diamond cubic elemental silicon, point defect N_{Si}, charge 0, C3v symmetry, local vibrational mode: the only one, 2-fold degenerate by PBEsol at r2SCAN's lattice → harmonic wavenumber (64-site cell, one k-point) 634 cm-1
IGZO (ZnInGaO₄) [R3m], point defect Fe_{Ga}, ordered approximant, q = +1 defect with 4 unpaired e⁻, 1E20 defects/cc, free-carrier scattering not included by HSE06 (partly with r2SCAN force constants) + T-matrix and Boltzmann transport (remark: the same calculation in r2SCAN missed its lab check on dopants that give free carriers; the defect's scattering is probably a little low; leaves out scattering by the defect's spin or reorientation; the change in the bonds probably reaches beyond the atoms calculated; the real, disordered material conducts heat much less well) → mean phonon-defect scattering rate from the force-constant change alone (0.5 THz) 0.0037 ns⁻¹, mean phonon-defect scattering rate from the force-constant change alone (1 THz) 0.047 ns⁻¹, mean phonon-defect scattering rate from the force-constant change alone (1.5 THz) 0.20 ns⁻¹, mean phonon-defect scattering rate from the force-constant change alone (2 THz) 0.67 ns⁻¹, mean phonon-defect scattering rate from the force-constant change alone (3 THz) 23 ns⁻¹, mean phonon-defect scattering rate from the force-constant change alone (4 THz) 19 ns⁻¹
low-cristobalite SiO₂(101) (single-silanol coverage: 4.9 nm⁻²), band of the bend of OH bonded to Hf (mixed with the Hf-O stretch of OH bonded to Hf; bend of OH bonded to Hf and Si; one mode per cell) at the reacting site after the step Hf-O-H* + SiCl4 → Hf-O-SiCl3* + HCl (earlier: HfCl4 binds at O-H and loses Cl as HCl, then H2O replaces the grafted group's Cl with OH, releasing HCl (three times)), simulation cell of 1.6 nm² by rev-vdW-DF2 (remark: such values missed their lab check in r2SCAN+rVV10; the product may have lower forms; less sure, as it couples to atoms that were held) → harmonic wavenumber 501 cm-1